First-principles data

crystal & symmetry & theory & computed band gap [eV] \\
\hline
Pt$_3$Tl$_2$SeS & #160 & HSE06 & 0.0 \\